Formula; Space group; Case; Theory; Remark; Result
bond scission of adsorbed NHNH that gives NHN* and H* on nickel (111); -; -; harmonic transition-state theory on r2SCAN+rVV10//rev-vdW-DF2; the same calculation in rev-vdW-DF2 missed its lab check on barriers; "lg(k_fwd/s⁻¹) at 200 °C 3.1; lg(k_fwd/s⁻¹) at 300 °C 4.9; lg(k_fwd/s⁻¹) at 400 °C 6.2; log10 k_b (s⁻¹ per site, unit coverages) at 300 °C 4.0; log10 of the reactive sticking coefficient at 300 °C 0.0"
reaction SnO(g) → Sn(g) + O(g); -; -; CCSD(T)//ωB97X-D3(BJ); "not checked against measurements; an atom's spin-orbit lowering may be too small"; 0 K bond dissociation energy 5.48 eV
monoclinic hafnium oxide; -; Hf self-interstitial (Hf_i), total magnetic moment 1 μB for q = +3 and 0 μB for q = +2; DFT (r2SCAN); "the host also self-traps holes; such energies were too low in their lab check"; "E_em^vert (h⁺ capture, initial q = +2) 2.33 eV; vertical photoionisation energy for hole release from charge state +3 3.82 eV"
rutile SnO2; P42/mnm; interstitial Mn; DD-RSH-CAM; "a lower state may be missing; less sure for a partly filled d or f shell; a charge may not be stable; the host's gap may be too wide; this method missed its lab check"; "transition level ε(4+/3+) measured from the VBM 0.77 eV; transition level ε(4+/3+) measured down from the CBM 3.38 eV"
single gas-phase pair of neutral F and Si atoms; -; lowest-lying state found, measured from the free-atom dissociation limit; scalar-relativistic MP2; not checked against measurements; "interatomic potential at 0.1 Å 9481.9 eV; interatomic potential at 0.125 Å 6660.3 eV; interatomic potential at 0.15 Å 4927.5 eV; interatomic potential at 0.2 Å 2964.7 eV; interatomic potential at 0.25 Å 1896.4 eV; interatomic potential at 0.3 Å 1256.4 eV"
GaN with 16.7% cation-site Sc doping in the layered-hexagonal (h-BN-type) phase, layers held planar; -; Ga40Sc8N48 SQS supercell, one configuration, coherent with wurtzite (0001) at -3% biaxial strain; DFT (PBEsol); not checked against measurements; energy difference from the wurtzite film, E − E_film(wurtzite) 569.2 meV per formula unit
substitutional N on the O site in amorphous In-Zn-O (In:Zn = 1:3); -; O site originally coordinated by four Zn atoms at 1.92, 1.96, 1.99 and 2.02 Å; DFT (r2SCAN); "a learned potential made the glass; not checked against measurements, and a related check on crystals missed; a single hole may be bound too weakly; one site in one model"; "transition level ε(+/0) measured down from the CBM 0.10 eV; transition level ε(+/0) measured from the VBM 0.84 eV"
a regular Ga-O bond near the interface of amorphous Al2O3 on amorphous InGaZnO4; -; 2.3 Å into the amorphous InGaZnO4 from interface 1, total charge 0, reaction: among the atoms of Ga-O + H2, a step that breaks Ga-O, In-O, In-O, In-O, Zn-O, Zn-O, Zn-O, O-Al and H-H and forms In-O, In-O, Zn-O, Zn-H, Zn-O, O-H and O-Al; r2SCAN + transition-state theory with a kT/h prefactor; "one path at one site in one model; a more direct path may be much lower; may include a change elsewhere in the stack; not checked against measurements"; "log10 of the zero-point-energy-corrected forward reaction frequency in Hz (s⁻¹) at 125 °C 1.0; log10 of the zero-point-energy-corrected forward reaction frequency in Hz (s⁻¹) at 400 °C 6.1; zero-point-corrected log10 of the reverse reaction rate in s⁻¹ at 125 °C 10.2; zero-point-corrected log10 of the reverse reaction rate in s⁻¹ at 400 °C 11.6"